Calculated properties

When the RhCl₃ + SiH₂I₂ → RhCl₂I + SiH₂ClI ligand-exchange transition state in the gas phase (singlet PES) is calculated with ωB97X-D3(BJ), the Si-Cl distance (forming bond) is 2.42 Å and the Si-Cl Mayer bond order (forming bond) is 0.60.
We ran ωB97X-D3(BJ) on the pre-reactive complex for the silylation reaction ScCl₃ + Si₂Cl₆ → Sc(SiCl₃)Cl₂ + SiCl₄ in the gas phase (total electron spin 0) and found that its Si-Cl distance (bond that the reaction forms) is 3.53 Å and its Si-Cl Mayer bond order (bond that the reaction forms) is 0.04.
When the first transition state in the aqueous cleavage of the Si-Cl bond of Si(SiH3)3-Cl (a cluster model of silicon after a halogen's etch) by HF2⁻ (1 further explicit water, etchant at 1 mol/L, associative path; at this point: Si-F forms) is calculated with B3LYP-D4/C-PCM, the Si-Cl distance (bond to the leaving group) is 2.234 Å, the magnitude of the imaginary frequency is 38 cm-1, the Si-F distance (forming bond) is 2.275 Å and the angle between the forming bond and the bond to the leaving group is 178 degrees.
When the bimolecular gas-phase exchange SiF₄ + SiCl(CH₃)₃ → SiClF₃ + SiF(CH₃)₃ is calculated with ωB97X-D3(BJ), the Si-Cl distance (new bond in the first product) is 2.00 Å, the Si-Cl Mayer bond order (new bond in the first product) is 1.28, the Hirshfeld charge on the Si in the first product is 0.59 e, the Si-F distance (new bond in the second product) is 1.62 Å, the Si-F Mayer bond order (new bond in the second product) is 1.07 and the Hirshfeld charge on the Si in the second product is 0.45 e.